Simulation summary

SrO2 in Pnma, holes
functional: HSE06+SOC
maximum power factor per unit relaxation time (PF/τ) at 300 K: 29 ×10¹⁰ W/(m K² s)
maximum power factor per unit relaxation time (PF/τ) at 600 K: 63 ×10¹⁰ W/(m K² s)
maximum power factor per unit relaxation time (PF/τ) at 900 K: 76 ×10¹⁰ W/(m K² s)

AsCdGePSn in P1, holes
functional: HSE06+SOC
maximum power factor per unit relaxation time (PF/τ) at 300 K: 6.1 ×10¹⁰ W/(m K² s)
maximum power factor per unit relaxation time (PF/τ) at 600 K: 22 ×10¹⁰ W/(m K² s)
maximum power factor per unit relaxation time (PF/τ) at 900 K: 42 ×10¹⁰ W/(m K² s)

Na2B12H12 in P21/c, electrons
functional: HSE06+SOC
maximum power factor per unit relaxation time (PF/τ) at 300 K: 3.1 ×10¹⁰ W/(m K² s)
maximum power factor per unit relaxation time (PF/τ) at 600 K: 8.5 ×10¹⁰ W/(m K² s)
maximum power factor per unit relaxation time (PF/τ) at 900 K: 15 ×10¹⁰ W/(m K² s)

CeHf7O16 in P-1, electrons
functional: DFT-HSE06
remark: The electrons are so heavy that they may hop rather than move in bands, which the calculation assumes
maximum power factor per unit relaxation time (PF/τ) at 300 K: 0.44 ×10¹⁰ W/(m K² s)
maximum power factor per unit relaxation time (PF/τ) at 600 K: 0.39 ×10¹⁰ W/(m K² s)
maximum power factor per unit relaxation time (PF/τ) at 900 K: 0.32 ×10¹⁰ W/(m K² s)